First-principles data

r2SCAN+rVV10 predicts that CsO2Y [P6_3/mmc] has an incompressibility of 90 GPa.
r2SCAN+rVV10 gives CsSc12Hf8B4S18 [Pmm2] a net spin moment of 0.00 μB per atom.
rev-vdW-DF2 predicts that Sn2SeI2 [R-3m] has a net spin moment of 0.00 μB per atom.
DFT-LDA gives the (130) facet of Ca2IrN [Cmcm] (remark: perhaps lowered by a distortion) a surface formation energy of 0.49 J/m².
r2SCAN meta-GGA gives Ca2GaZn [P2_1/m] an incompressibility of 37 GPa.
r2SCAN meta-GGA predicts that BiLa4NOSn [Pmn2_1] has a net spin moment of 0.00 μB per atom.
HSE06 hybrid DFT gives Cu3Mg2O6Sb [C2/m] a calculated minimum direct band gap of 2.51 eV, a bandgap calculated with spin–orbit coupling (SOC) of 2.49 eV, a ρ of 5.30 g/cm3 and a formation energy with respect to competing phases of -46 meV/atom.
r2SCAN meta-GGA gives Ba2O(O2) [Pbcn] a cell volume per atom of 18.7 Å³/atom.
r2SCAN meta-GGA gives Al2HgS3 [P-3m1] (remark: with spin-orbit coupling) a formation energy with respect to competing phases of 45 meV/atom.
r2SCAN meta-GGA predicts that the (100) surface of Rh5Bi8 [P-1] has a surface formation energy of 0.50 J/m².
r2SCAN+rVV10 gives HgS4Ta2 [P2/c] a cell volume per atom of 20.6 Å³/atom.
HSE06 hybrid DFT gives O36TeW11 [P4mm] an enthalpy of formation of -1.99 eV/atom.
r2SCAN meta-GGA gives the (10-1) surface of K4Cu2Te2S [P-1] a surface formation energy of 0.22 J/m².
r2SCAN meta-GGA predicts that Gd6O(CO3)6(OH)4 [P3] (remark: the magnetic order is undecided) has a highest magnetic moment on any atom of 6.90 Bohr magnetons, a saturation magnetisation μ_0M_s of 0.00 T and an energy of the lowest non-ferromagnetic order relative to the ferromagnetic state of 0.0 meV per magnetic atom.
r2SCAN meta-GGA predicts that the (130) facet of AsBa2BiO6 [Cmc2_1] has a surface formation energy of 0.44 J/m².
HSE06 hybrid DFT predicts that NaS4SiSr4 [P-42m] has a calculated E_g of 0.72 eV.